First-principles data

According to DD-PBE0 on HSE06 geometries, Ni on Mg's site in MgO in Fm-3m (charge -1, spin 1/2, about D2h symmetry, nucleus: Ni with 6 O at 2.15 to 2.26 Å, part of the defect and with the most spin) (remark: transition-metal guests' couplings missed their lab check; the orbital term is left out, and may be large) has a dipolar hyperfine parameter T for ⁶¹Ni (A$_{∥}$ = A$_{iso}$ + 2T) of -94.6 MHz. At the rev-vdW-DF2//r2SCAN+rVV10 level, the reaction PH2C(CH3)3(g) → PHC(CH3)3* + H* (dissociative adsorption) at the two atoms of one dimer (bare As and bare As) on clean AlAs(001)-c(4×4)β surface (site on the central dimer of its block, 1.28 nm² cell) (remark: not checked against measurements) shows a ΔE$_{ads}$ of the pre-reaction complex (negative when bound) of -0.41 eV and a reaction energy referenced to the separated reactants, for the most favorable site found of -0.43 eV. According to PBEsol on r2SCAN geometries, sodium in place of an tungsten atom in amorphous Ni$_{55}$W$_{45}$ (unweighted average over sites) (remark: not checked against measurements; a learned potential made the glass; only 1 site gave a value) has a substitutional formation energy referenced to bulk Na and bulk W of 2.81 eV. According to rev-vdW-DF2 on r2SCAN+rVV10 geometries, the reaction Ge-O + HBr → Ge-Br + H-O of one molecule with one Ge-O bond in GeO$_{2}$ in non-crystalline form (for one representative 1.75 Å Ge–O bond, attacked Ge coordinated by 4 O, leaving O by 2 Ge, Ge–O–Ge angle 135°) (remark: barely checked against measurements; a learned potential made the glass; other bonds change too; probably about 0.2 eV too low, to judge by coupled cluster on molecules; the highest of 2 saddles; the attacked bond doesn't fully break) has a transition-state energy relative to the gas-phase molecule and pristine glass of 0.52 eV and an E$_{TS}$ − E(lowest state of the molecule beside the bond) of 0.97 eV. According to r2SCAN ΔSCF, a Zn atom (with a share of the trapped electrons; neighbours O at 1.95, 1.97 and 2.12 Å; nearest metal Zn at 2.60 Å; 1.74 Å from the defect) at an O vacancy (charge 0; the missing O was bonded to 4 Zn; nearest metals Zn at 1.5 Å, Zn at 1.6 Å, Zn at 1.7 Å, Zn at 2.9 Å and Zn at 3.2 Å) in a-InGaZnO (In:Ga:Zn = 5:1:6) (remark: not checked against measurements; a learned potential made the glass) has a Zn 2p core-level binding energy shift relative to the Zn average in the defect-free film of -0.26 eV. At the LAK on r2SCAN geometries level, an O atom (bonded to 4 In; 2.74 Å from the defect) at an O vacancy (charge 0; the missing O was bonded to 4 In; nearest metals In at 1.7 Å, In at 2.0 Å, In at 2.5 Å, In at 2.9 Å and Zn at 3.7 Å) in amorphous In-Ga-Zn oxide (In:Ga:Zn = 10:1:1) (remark: such values missed their lab check; a learned potential made the glass) shows a ¹⁷O quadrupole coupling constant (C_Q) of 3.26 MHz. At the optB88-vdW//rev-vdW-DF2 level, SiH(CH$_{3}$)$_{3}$ on Br-precovered Mo(110) (5.3 Br/nm²) (supercell area of 1.12 nm²) (remark: the same calculation in rev-vdW-DF2 missed its lab check on clean surfaces; the layer rearranges into a higher form than its reference, and a lower one may exist; an adsorbed state may be short-lived; it may split as it lands; it binds differently on the clean surface) shows a change in adsorption energy relative to the clean surface (positive = weaker binding) of -0.08 eV. At the r2SCAN with half a core hole level, an O atom (neighbours Zn at 1.98 Å (which has 5 O), Zn at 1.99 Å (4 O), Zn at 2.04 Å (4 O), In at 2.05 Å (5 O)) in low-density amorphous InGaZnO$_{4}$ (5.53 g/cm³) (non-defective cell, melt-quench realization 8, spectrum broadened by 1 eV, photon energies calibrated using the experimental ZnO peak) (remark: such values missed their lab check; a learned potential made the glass) shows an O K-edge absorption onset at a cross section of 0.25 Mb of 531.35 eV, a centre of gravity of the oxygen K-edge X-ray absorption spectrum over 528–548 eV of 538.80 eV, an energy of the 1st of 3 peaks in the oxygen K-edge X-ray absorption spectrum of 536.6 eV, an energy position of oxygen K-edge XANES peak 2 of 3 of 538.5 eV and an E$_{peak}$ (O K-edge absorption, peak 3 of 3) of 544.0 eV. According to PBEsol ΔSCF on r2SCAN+rVV10 geometries, a Ti atom (bonded to 4 O, and to O of the surface) of intact adsorbed Ti(OMe)4 on OH-terminated m-HfO$_{2}$($\bar{1}$11) (terminal OH: 2.3 nm⁻², bridging OH: 2.3 nm⁻²) (adsorption density 0.76 nm⁻²) (remark: its lab check passed, but had no case like this; its calibration, in a metal, may not carry over; a bond of the surface opens; less sure, as electrons probably drifted into a level that the hole pulls down; less sure for a transition metal in a compound) has a Ti 2p3/2 binding energy (referenced to the vacuum level of the adsorbate-free surface, calibrated to one measured line) of 462.83 eV. At the rev-vdW-DF2 level, the band of the C-C stretch of CH bonded to two C (mixed with the antisymmetric deformation of CH3 bonded to C; bend of CH bonded to two C; the lower in wavenumber of 2 such; one mode per cell) at the reacting site after the step O-H* + Hf(MeCp)2Me(OMe) → O-Hf(MeCp)2(OMe)* + CH4 on hydroxylated α-Al2O3(0001), with 15.3 bridging OH per nm² (1.4 nm² cell) (remark: such values missed their lab check in r2SCAN+rVV10; the product may have lower forms) shows a vibrational frequency in the harmonic approximation of 1414 cm^-1. At the optB86b-vdW level, a bilayer of α-In2Se3-type Ga2Te3 (fourfold side down) on α-In2Se3-type Ga2Te3 (fourfold side up) sliding from AcBbA BaAcB to AcBbA CbBaC stacking (stacking written from the bottom layer up, anion sites capitalized) (remark: not checked against measurements; rough, as the gap is nearly or fully closed; a layer's own planes slip at some shifts, so it may keep its form only by symmetry; sensitive to the choice of valence shells) shows an interlayer binding energy (in AcBbA CbBaC stacking) of 19.42 meV/Å². At the r2SCAN level, an O atom (bonded to 4 Zn; 3.41 Å from the defect) (the higher in coupling of 2 such) at interstitial H (charge +1; as a hydroxyl; nearest metals Zn at 2.2 Å, Zn at 2.4 Å, Zn at 2.6 Å, Zn at 2.7 Å and In at 2.8 Å) in a-InZnO (In:Zn = 1:5) (remark: such values missed their lab check; a learned potential made the glass) shows a ¹⁷O quadrupole coupling constant (C_Q) of 3.16 MHz and an EFG asymmetry parameter η of 0.74.